Calculated properties

| Crystal | Symmetry | Theory | Result |
|---|---|---|---|
| Sr$_{2}$CaMgF$_{8}$ | I4/mmm, No. 139 | DFT-LDA | electron band mass 0.56 m_e |
| AlGaSb$_{2}$ | P$\bar{4}$m2, No. 115 | PBE+D4 | Debye temperature (elastic) 267.3 K |